Simulation summary

a-InGaZnO$_4$ (6.9 OH/nm²), surface O atom (bonded to H and In, and to Ga of the adsorbate; 0.1 Å above the adsorbate-free surface's top heavy atom) beside reacted GaMe3 (split into C2H6Ga (on O) and CH3 (on Ga)), θ = 0.86 nm⁻² | r2SCAN on r2SCAN+rVV10 geometries (remark: one small patch, and a learned potential made the glass; the surface is metastable, as it has a lower form; other products may be lower) | Bader charge of O (ground state): -1.29 e | Bader charge of O (with the core hole, counting its charge): -0.81 e